A free-standing 2D crystal of orthorhombic LuScS2Br2 (Pmm2, No. 25) (2L) was studied in rVV10 (remark: doubtful), where its conduction band minimum below the vacuum level equals 4.73 eV.

Within r2SCAN+D3(BJ)-ATM, the (010) surface of Hg3S2Se (Cc) (19.0 Å film) is found to have a conduction band minimum below the vacuum level of 5.26 eV.